First-principles data

[r2SCAN + one-dimensional multiphonon theory with HSE06 coupling] 4H-carborundum (space group P6_3mc), Cl dopant on a C site neighboring the C vacancy, hh configuration (hexagonal C site + hexagonal C site), total magnetic moment 1 μB for q = 0 and 0 μB for q = -1 (remark: such values missed their lab check badly, and real capture can be far faster): direct multiphonon capture cross-section at 300 K (electron capture at charge 0) = 6e-15 cm²
[r²SCAN] amorphous oxide with a metal composition of In:Ga:Zn = 2:1:3, O atom (bonded to 2 In and 2 Zn; 3.81 Å from the defect) at interstitial H (charge +1; as a hydroxyl; nearest metals Zn at 2.3 Å, Zn at 2.3 Å, Zn at 2.7 Å, Zn at 2.7 Å and Ga at 2.8 Å) (remark: not checked against measurements; a learned potential made the glass; without the cell's charged background, about 0.2 eV higher per unit of positive charge; with the core hole its sign may differ): initial-state O 1s binding-energy shift (relative to its element's mean in the defect-free film) = 0.54 eV, initial-state O 1s binding-energy shift (relative to the same atom without the defect) = 0.32 eV
[HSE06 + Boltzmann transport with a constant relaxation time] Ag2Sr (space group Imma), structure optimized with r2SCAN, axes chosen so that c > b > a (remark: the same calculation in r2SCAN missed its lab check on Hall coefficients for a constant mean free path): ordinary weak-field Hall coefficient at 295 K (negative if electron-like) (field along a) = -4.72 ×10⁻¹⁰ m³/C, ordinary weak-field Hall coefficient at 295 K (negative if electron-like) (field along b) = -2.68 ×10⁻¹⁰ m³/C, ordinary weak-field Hall coefficient at 295 K (negative if electron-like) (field along c) = -1.69 ×10⁻¹⁰ m³/C, ordinary weak-field Hall coefficient at 295 K (negative if electron-like) (averaged over directions) = -3.03 ×10⁻¹⁰ m³/C
[r2SCAN-D4//PBE0-D3(BJ)] gas-phase reaction Al(OMe)3 + NH3 → Al(NH2)(OMe)2 + MeOH (remark: not checked against measurements): reaction enthalpy at 298 K = 43.7 kJ/mol
[r²SCAN] near-interfacial N-on-O defect (H added) in Al2O3 (amorphous) on In2O3(001) (bixbyite), 7.2 Å inside the bixbyite In2O3 layer, measured from interface 1 (remark: one site in one model; not checked against measurements): binding energy (positive if bound) relative to interstitial H 7.3 Å into the bixbyite In2O3 (Fermi level at mid-gap of bixbyite In2O3) = 0.71 eV, binding energy (positive if bound) relative to interstitial H 7.3 Å into the bixbyite In2O3 (Fermi level at the CBM of bixbyite In2O3) = 1.17 eV
[a collision-limit estimate on r2SCAN-D4//PBE0-D3(BJ)] gas-phase reaction Zr(MeCp)(NEtMe)3 → Zr(MeCp)(NEtMe)2 + NEtMe (remark: not checked against measurements): log10 of an upper bound on the high-pressure rate constant in s⁻¹ (200 °C) = -14.5, log10 of an upper bound on the high-pressure rate constant in s⁻¹ (300 °C) = -8.4, log10 of an upper bound on the high-pressure rate constant in s⁻¹ (400 °C) = -4.1
[r2SCAN+rVV10] MgSiO3 glass, reaction Mg-O + H2O → Mg-OH + H-O of one molecule with one Mg-O bond, at one 3.04 Å bond picked as typical, with the attacked Mg bonded to 5 O, and the leaving O to 2 Si at angles of 77° and 149° to the bond, at the transition state (remark: a learned potential made the glass; other bonds change too; the attacked bond doesn't fully break): imaginary wavenumber with the rest of the glass held still = 270 cm-1, distance from the attacked Mg to the leaving O = 3.11 Å, distance from the attacked Mg to the molecule's O = 2.00 Å, distance from the molecule's O to the transferred H = 2.40 Å, distance from the leaving O to the transferred H = 0.99 Å
[ωB97X-D3(BJ)] transition state for SiCl3(CH2CH2CH3) + HOSiH2OSiH2OH → SiCl2(CH2CH2CH3)(OSiH2OSiH2OH) + HCl in the gas phase, singlet path; second reactant: a molecular model of a pair of neighbouring silanols; surface modeled: silica: Si-Cl distance (breaking bond) = 2.57 Å, Si-Cl Mayer bond order (breaking bond) = 0.50, H-O distance (breaking bond) = 1.01 Å, H-O Mayer bond order (breaking bond) = 0.73, Si-O distance (forming bond) = 1.76 Å, Si-O Mayer bond order (forming bond) = 0.83
[LAK on r2SCAN geometries] amorphous oxide with a metal composition of In:Ga:Zn = 1:1:2, O atom (bonded to 2 In and 1 Ga; 2.86 Å from the defect) at an O vacancy (charge 0; the missing O was bonded to 1 Ga and 3 Zn; nearest metals Ga at 1.4 Å, Zn at 1.7 Å, Zn at 2.0 Å, Zn at 2.2 Å and In at 2.9 Å) (remark: such values missed their lab check; a learned potential made the glass): quadrupole coupling C_Q of ¹⁷O = 4.75 MHz
[r²SCAN] S replacing Ni at the Σ5 (210) symmetric tilt boundary about [001] in fluorite-structured NiSi2, A = 1.30 nm² per solute (remark: not checked against measurements): segregation energy from a substitutional site in bulk NiSi2 (negative if bound) (most stable site) = -2.82 eV
[RPBE + dilute-defect thermodynamics with r2SCAN vibrations] AuAl2 (space group Fm-3m), Al on Au's site (remark: not checked against measurements): log10 of the equilibrium concentration per lattice site at 400 °C (stoichiometric crystal) = -8.2, log10 of the equilibrium concentration per lattice site at 400 °C (0.2 at.% excess Al) = -2.7, log10 of the equilibrium concentration per lattice site at 400 °C (0.2 at.% excess Au) = -13.8
[r2SCAN with semicore states] InGaZnO4 (amorphous, low density, 4.75 g/cm³), Zn atom (bonded to 3 O at 1.85 to 1.89 Å), quenched sample no. 1, free of defects (remark: such values missed their lab check; a learned potential made the glass): quadrupole coupling C_Q of ⁶⁷Zn = 60.5 MHz